Computed values

Calculations on a two-dimensional crystal of monoclinic W4SnS10 [Cm] (2L) with r2SCAN+D3(BJ) yield an energy of cleavage of 0.4 J/m^2.

With rVV10, we obtain for a two-dimensional crystal of tetragonal SrHI (strontium hydride iodide) [P4/nmm] (2L) an energy of cleavage of 0.3 J/m^2.